Simulation summary

Within r2SCAN+rVV10//rev-vdW-DF2, Cu(111) with adsorbed CHC(O)CF2O (remark: the same calculation in rev-vdW-DF2 missed its lab check) is found to have a formation energy ΔE_f with respect to gaseous CH4, H2O, HF and H2 of 5.89 eV.